Calculations on an In$_{Sr}$ center in AlSr$_2$BaO$_4$F [I4/mcm] (on 1 of 8 sublattice sites) with HSE06 yield a substitution energy of 5.21 eV.

With PBEsol, we obtain for a P$_{N}$ center (next to 1 Nb, 3 Ta and 2 V) in VNbTa$_2$N$_4$ [Pmm2] (on 1 of 16 sublattice sites) a substitution energy of 2.65 eV.

With LDA, we obtain for a Sn$_{Sb}$ center in Au$_3$Sb$_2$ [Ibam] (on 1 of 12 sublattice sites) (remark: doubtful: it includes the strain energy of another functional's geometry) a substitution energy of -0.34 eV.

Calculations on a Cl$_{Br}$ center in KIBr$_2$ [R-3m] (on 1 of 14 sublattice sites) with r2SCAN+rVV10 (remark: doubtful: it includes the strain energy of another functional's geometry) yield a substitution energy of -0.22 eV.

Calculations on an As$_{Ge}$ center (site 2 of 8) in ordered Sn$_{0.25}$Si$_{0.25}$Ge$_{0.5}$ [P3m1] (on 1 of 24 sublattice sites) with MACE-MPA-0 (machine-learned potential) yield a substitution energy of -0.17 eV.

With MS0, we obtain for a Ga$_{Pd}$ center in B2 InPd (on 1 of 16 sublattice sites) (remark: doubtful: it includes the strain energy of another functional's geometry) a substitution energy of 1.81 eV.

With r2SCAN+D3(BJ), we obtain for a P$_{Se}$ center (site 7 of 8) in ordered Hf$_{0.5}$Zr$_{0.5}$SnSe$_4$ [P3m1] (on 1 of 32 sublattice sites) a substitution energy of 2.24 eV.

With PBEsol, we obtain for Zr substituting for Co in L10 CoPt [P4/mmm] (1 in 16) a substitution energy of -2.23 eV.

With BEEF-vdW, we obtain for Al substituting for Sn (site 2 of 2) in Ag2Sn3Se8 [C2/m] (1 in 6) a substitution energy of -0.65 eV.

With PBEsol, we obtain for a Sb$_{Se}$ center (site 1 of 8) in a sheet of ordered Hf$_{0.6}$Ti$_{0.4}$Se$_{1.6}$Te$_{0.4}$ (on 1 of 16 sublattice sites) a substitution energy of 1.99 eV.

Calculations on a Cd$_{As}$ center (6-fold site) in As$_2$SSe$_2$ [C2/m] (on 1 of 12 sublattice sites) with mBEEF (remark: doubtful: it includes the strain energy of another functional's geometry) yield a substitution energy of -0.27 eV.

Calculations on a Ru$_{Nb}$ center in 1T-NbS$_2$ (on 1 of 9 sublattice sites) with r2SCAN (remark: doubtful: it includes the strain energy of another functional's geometry) yield a substitution energy of 1.71 eV.

With MACE-MPA-0 (machine-learned potential), we obtain for a Pb$_{Ge}$ center in SrBaGeSe$_4$ [P2$_1$/m] (on 1 of 4 sublattice sites) a substitution energy of 1.17 eV.

With r2SCAN+D4, we obtain for a P$_{S}$ center (next to 1 Zn) in In$_2$Zn$_2$S$_5$ [R3m] (on 1 of 20 sublattice sites) a substitution energy of 2.34 eV.

With HSE06, we obtain for a Zn$_{Pt}$ center in Pd$_4$Pt$_2$La$_2$B [I4/mmm] (on 1 of 8 sublattice sites) a substitution energy of 2.12 eV.

With r2SCAN+rVV10, we obtain for Se substituting for P (site 4 of 6) in In6AlP6As [P1] (1 in 12) (remark: doubtful) a substitution energy of 0.47 eV.